DFT-r2SCAN run on a Ge vacancy near the interface of SiO2 on relaxed Si0.25Ge0.75(001), 9.0 Å into the Si0.25Ge0.75 from interface 2, at a site bonded to 3 Ge + 1 Si (remark: one site in one model; shallow levels aren't counted; a nearby site is lower; a lower state of another sort isn't counted) finished: stable defect charge at EF − EV = 0, with EV that of Si0.25Ge0.75 = 0.00 e, charge state with the lowest formation energy for EF at the CBM of Si0.25Ge0.75 = -2 e